Calculated properties

- V5Pt3 [P-4m2, tetragonal]: DFT-r2SCAN atomic volume 14 A^3/atom